First-principles data

Calculations on Hf2InC [R-3m] with PET-OMat-S (machine-learned potential) yield an average volume per atom of 17.8 Å3/atom. Calculations on NbIrNiZn [I-4m2] with SevenNet-l3i5 (machine-learned potential) yield a compression modulus of 197 GPa. Calculations on Mg4HgS2Se3 [R3m] with DFT-PBEsol yield a ΔEf of -1.08 eV per atom. Calculations on orthorhombic Au4Tl4Se2TeS [Imm2, orthorhombic] with DFT-HSE06 (remark: without LO-TO splitting) yield an ω_max(Γ) of 324 1/cm. With r²SCAN+rVV10, we obtain for SiSb2Se4 [R-3m] an average volume per atom of 25.1 Å3/atom. With GAM, we obtain for monoclinic SnCa2Ba3S6 [C2, monoclinic] an average volume per atom of 29.8 Å3/atom. Calculations on trigonal V2SSeTe2 [P3m1, trigonal] with BEEF-vdW yield a ΔEf of -0.54 eV per atom. With DFT (LDA), we obtain for triclinic Hg3As2Cl2 [P-1, triclinic] a harmonic mean of the directional hole effective masses of 0.211 m_0. With r²SCAN+rVV10, we obtain for tetragonal MnBa2O2Cl2 [I4/mmm, tetragonal] (remark: not the ground state) a mass per unit volume of 5.004 g/cm³, a mean nearest-neighbour (NN) spacing of 2.515 Å, an a-axis lattice constant of 4.265 Å, a c-axis lattice parameter of 15.78 Å and a ⟨dNN⟩ (Ba site, 4-fold coordination) of 2.755 Å. With DFT-PBEsol, we obtain for AgZnAsSe4 [I-4] a ΔEf of -0.19 eV per atom. Calculations on rhombohedral IGZO [R3m, rhombohedral] with DFT-r2SCAN yield a static dielectric constant of 10.6. Calculations on tetragonal Al2Zn2Y [I4/mmm, tetragonal] with DFT-HSE06 yield an average volume per atom of 18.5 Å3/atom.